aluminum nitride, beryllium replacing aluminum (BeAl), charge state -1, free-carrier scattering neglected, defect concentration 1 × 10²⁰ cm⁻³; PBEsol (partly with r2SCAN force constants) + T-matrix and Boltzmann transport (remark: the same calculation in r2SCAN missed its lab check on dopants that give free carriers; the defect's scattering is probably a little low); phonon thermal conductivity normal to the c-axis at 300 K: 246 W/mK; c-axis lattice thermal conductivity κL at 300 K: 224 W/mK
gallium arsenide, hydrogen replacing arsenic (HAs), charge state -2, H relaxed off-center, resembling an interstitial–vacancy pair, free-carrier scattering neglected; r2SCAN + T-matrix and Boltzmann transport (remark: this method missed its lab check on dopants that give free carriers; the defect's scattering is probably a little low; may not be converged in the phonon mesh; rough, as an atom is too loosely held to be harmonic); kL (300 K, defect conc. 1e17 cm⁻³): 42.2 W/mK; κph (T = 300 K, n_def = 1 × 10¹⁸ cm⁻³): 39.4 W/mK; phonon contribution to the thermal conductivity at 300 K with 1 × 10¹⁹ defects per cm³: 28.1 W/mK; lattice heat conductivity for 1 × 10²⁰ defects per cubic centimetre at 300 K: 10.5 W/mK
indium phosphide, In vacancy, charge state -3, free-carrier scattering neglected, defect concentration 1 × 10²⁰ cm⁻³; PBEsol (partly with r2SCAN force constants) + T-matrix and Boltzmann transport (remark: the same calculation in r2SCAN missed its lab check on dopants that give free carriers; the defect's scattering is probably a little low; the change in the bonds probably reaches beyond the atoms calculated; from a small supercell, whose images affect the defect strongly; a lower structure may have been missed; this charge state may not be the stable one); lattice thermal conductivity at 300 K with a boundary scattering length of 20 nm: 2.51 W/mK; lattice thermal conductivity at 300 K with a boundary scattering length of 100 nm: 4.16 W/mK; lattice thermal conductivity at 300 K with a boundary scattering length of 1000 nm: 6.71 W/mK
boron nitride (F4̄3m, no. 216), antimony replacing boron (SbB), neutral, defect concentration 1 × 10²⁰ cm⁻³; r2SCAN + T-matrix and Boltzmann transport (remark: this method missed its lab check); lattice thermal conductivity at 300 K with a boundary scattering length of 20 nm: 47.8 W/mK; lattice thermal conductivity at 300 K with a boundary scattering length of 100 nm: 94.9 W/mK; lattice thermal conductivity at 300 K with a boundary scattering length of 1000 nm: 136 W/mK
3C-silicon carbide, indium replacing silicon (InSi), q = -1, without phonon-carrier scattering; HSE06 (partly with r2SCAN force constants) + T-matrix and Boltzmann transport (remark: the same calculation in r2SCAN missed its lab check on dopants that give free carriers; the defect's scattering is probably a little low; may not be converged in the phonon mesh; from a small supercell, whose images affect the defect strongly); kL (300 K, defect conc. 1e17 cm⁻³): 535 W/mK; κph (T = 300 K, n_def = 1 × 10¹⁸ cm⁻³): 502 W/mK; phonon contribution to the thermal conductivity at 300 K with 1 × 10¹⁹ defects per cm³: 399 W/mK; lattice heat conductivity for 1 × 10²⁰ defects per cubic centimetre at 300 K: 215 W/mK
bixbyite indium oxide (Ia3̄, no. 206), rhodium replacing indium (RhIn), In position of site symmetry S₆, charge state 0; PBEsol (partly with r2SCAN force constants) + T-matrix and Boltzmann transport (remark: the same calculation in r2SCAN missed its lab check); kL (300 K, defect conc. 1e17 cm⁻³): 12.8 W/mK; κph (T = 300 K, n_def = 1 × 10¹⁸ cm⁻³): 12.8 W/mK; phonon contribution to the thermal conductivity at 300 K with 1 × 10¹⁹ defects per cm³: 12.7 W/mK; lattice heat conductivity for 1 × 10²⁰ defects per cubic centimetre at 300 K: 12.3 W/mK; phonon thermal conductivity at 300 K and a defect density of 1 × 10²¹ cm⁻³: 9.91 W/mK
α-alumina, niobium replacing aluminum (NbAl), charge state +2, free-carrier scattering neglected, defect concentration 1 × 10²⁰ cm⁻³; PBEsol (partly with r2SCAN force constants) + T-matrix and Boltzmann transport (remark: the same calculation in r2SCAN missed its lab check on dopants that give free carriers; the defect's scattering is probably a little low; may not be converged in the phonon mesh); phonon thermal conductivity normal to the c-axis at 300 K: 26.2 W/mK; c-axis lattice thermal conductivity κL at 300 K: 26.1 W/mK
aluminum antimonide, carbon replacing aluminum (CAl), charge state +1, free-carrier scattering neglected, defect concentration 1 × 10²⁰ cm⁻³; PBEsol (partly with r2SCAN force constants) + T-matrix and Boltzmann transport (remark: the same calculation in r2SCAN missed its lab check on dopants that give free carriers; the defect's scattering is probably a little low); lattice thermal conductivity at 300 K with defect scattering from force-constant changes only: 25.6 W/mK
silicon, substitutional nitrogen atom (NSi), uncharged, unpaired electrons: 1, N shifted off its ideal site, 1E20 defects per cm³; r2SCAN + T-matrix and Boltzmann transport (remark: this method missed its lab check; leaves out scattering by the defect's spin or reorientation); lattice thermal conductivity at 300 K with a boundary scattering length of 20 nm: 13.0 W/mK; lattice thermal conductivity at 300 K with a boundary scattering length of 100 nm: 24.9 W/mK; lattice thermal conductivity at 300 K with a boundary scattering length of 1000 nm: 42.8 W/mK
magnesium oxide, titanium replacing magnesium (TiMg), charge state +2, free-carrier scattering neglected, defect concentration 1 × 10²⁰ cm⁻³; PBEsol (partly with r2SCAN force constants) + T-matrix and Boltzmann transport (remark: the same calculation in r2SCAN missed its lab check on dopants that give free carriers; the defect's scattering is probably a little low); lattice thermal conductivity at 300 K with defect scattering from force-constant changes only: 45.4 W/mK
bromellite (beryllium oxide), fluorine interstitial (Fᵢ), charge state -1, free-carrier scattering neglected, defect concentration 1 × 10²⁰ cm⁻³, directionally averaged; PBEsol (partly with r2SCAN force constants) + T-matrix and Boltzmann transport (remark: the same calculation in r2SCAN missed its lab check on dopants that give free carriers; the defect's scattering is probably a little low); LTC at 300 K with the defect modelled as massless and altering only the interatomic force constants: 156 W/mK
gallium nitride, aluminum replacing gallium (AlGa), neutral defect, directionally averaged; PBEsol (partly with r2SCAN force constants) + T-matrix and Boltzmann transport (remark: the same calculation in r2SCAN missed its lab check); kL (300 K, defect conc. 1e17 cm⁻³): 224 W/mK; κph (T = 300 K, n_def = 1 × 10¹⁸ cm⁻³): 223 W/mK; phonon contribution to the thermal conductivity at 300 K with 1 × 10¹⁹ defects per cm³: 212 W/mK; lattice heat conductivity for 1 × 10²⁰ defects per cubic centimetre at 300 K: 164 W/mK; phonon thermal conductivity at 300 K and a defect density of 1 × 10²¹ cm⁻³: 88.5 W/mK